{"formula": "triclinic ZnThWO₆", "sg": "P1̄", "xc": "DFT (r2SCAN)", "density [g/cm3]": 7.84, "E_compound − E_competing phases [meV/atom]": 79, "cohesive energy of the solid [eV per atom]": 6.35}
{"formula": "monoclinic Al(OH)₃", "sg": "Cc", "xc": "r²SCAN+rVV10", "formation energy [eV per atom]": -1.90, "expt.": "Al(OH)3 (phase not stated): formation enthalpy = -304.9 kcal/mol, or -1.889 eV/atom (291 K, precipitated)"}
{"formula": "tetragonal Ce₃Ni₂B₂N₃", "sg": "I4/mmm", "xc": "DFT (r2SCAN)", "remark": "the magnetic order is undecided", "net magnetization [μ_B/atom]": 0.20}
{"formula": "infinite-layer CaCuO₂", "xc": "DFT (r2SCAN)", "density [g/cm3]": 4.84, "E_compound − E_competing phases [meV/atom]": 7, "cohesive energy of the solid [eV per atom]": 4.92}
{"formula": "orthorhombic Ti₃Be₃Al", "sg": "Cmcm", "xc": "DFT-PBE", "calculated bandgap [eV]": 0.00}
{"formula": "cubic ZnTe", "sg": "Pm3̄n", "xc": "hybrid DFT (HSE06)", "calculated min. direct gap [eV]": 2.08, "expt.": "ZnTe (cubic, F-43m): band gap = 2.26 eV (300 K)"}
{"formula": "CaLuIr4B4", "sg": "F222", "xc": "DFT (r2SCAN)", "shear modulus G [GPa]": 52, "Young's modulus [GPa]": 143}
{"formula": "trigonal LaThN₂Cl", "sg": "P3m1", "xc": "r²SCANh", "atomic volume [Å^3/atom]": 20.9}
{"formula": "cubic Zr₄Ru₇As₆", "sg": "Im3̄m", "xc": "DFT-PBE", "formation energy [eV per atom]": -0.69}
{"formula": "cubic Cs₂LiCr(CN)₆", "sg": "Fm3̄m", "xc": "DFT (r2SCAN)", "largest atomic magnetic moment [Bohr magnetons]": 2.23, "saturation magnetic polarisation J_s [T]": 0.00, "magnetic energy difference ΔE = E_other − E_FM (lowest-energy other order) [meV per magnetic atom]": -2}
{"formula": "orthorhombic S₈O", "sg": "Cmc2₁", "xc": "revPBE+D3", "density [g/cm3]": 2.22, "expt.": "S8O (Pca21): density = 2.13 g/cm³"}
{"formula": "cementite (Fe₃C)", "sg": "Pnma", "xc": "DFT (r2SCAN)", "net magnetization [μ_B/atom]": 1.75, "expt.": "saturation moment per atom = 1.2 μB (cementite, 291 K, average per Fe atom at 18 C)"}